Formula & System & Method & Remark & Result \\
\hline
adsorbate-free Co (0001) facet & Mo atom (in ClMoO2; bonded to 2 O and Cl, and to Co of the surface) of the adsorbed product of the step MoO2Cl2 → MoO2Cl* + Cl*, at a coverage of 1.19/nm² & r²SCAN+rVV10 & the product may have lower forms & shortest bond length Mo-O 1.75 Å; longest bond length Mo-O 1.84 Å; bond length Mo-Cl 2.27 Å; bond length Mo-Co (to the surface) 2.27 Å; height above the adsorbate-free surface's top heavy atom 2.0 Å \\
fluorinated anatase TiO2 (101) with 5.2 terminal F per nm² plus 5.2 bridging F per nm² & Mo atom (in Cl2MoO2; bonded to 2 O and 2 Cl, and to 2 F of the surface) of reacted MoO2Cl2 (turned into Cl2FMoO2 (with F from the slab, on F and Ti)), at a coverage of 0.86/nm² & r²SCAN+rVV10 & other products may be lower & shortest bond length Mo-O 1.65 Å; longest bond length Mo-O 2.04 Å; shortest bond length Mo-Cl 2.25 Å; longest bond length Mo-Cl 2.26 Å; shortest bond length Mo-F (to the surface) 1.86 Å; longest bond length Mo-F (to the surface) 2.38 Å \\
zb-ZnS(110) with one H2S per outermost Zn, 1/3 dissociated into SH + H & Mo atom (bonded to 2 O and 2 Cl, and to S of the surface) of intact adsorbed MoO2Cl2, at a coverage of 0.82/nm² & r²SCAN+rVV10 & the surface is metastable, as it has a lower form & shortest bond length Mo-O 1.68 Å; longest bond length Mo-O 1.71 Å; shortest bond length Mo-Cl 2.28 Å; longest bond length Mo-Cl 2.34 Å; bond length Mo-S (to the surface) 2.66 Å; height above the adsorbate-free surface's top heavy atom 2.0 Å \\